Simulation summary

compound & method & d$_{max}$(C-F) within the adsorbate [angstrom] \\
\hline
BOC(CF3)(CHC(CF3)(O)) adsorbed on Rh(100) & rev-vdW-DF2 & 1.36 \\